Computed values

When the Ni₂Si₃ (0001) surface [#194] (slab: large) is calculated with the study of adsorption in BEEF-vdW (on RPBE's structures), the spread of the adsorption energy of S over BEEF-vdW's ensemble is 0.13 eV. We ran the study of adsorption in BEEF-vdW (on RPBE's structures) on the L12 Cu₃Au (111) surface [#221] and found that its spread of the adsorption energy of S over BEEF-vdW's ensemble is 0.17 eV.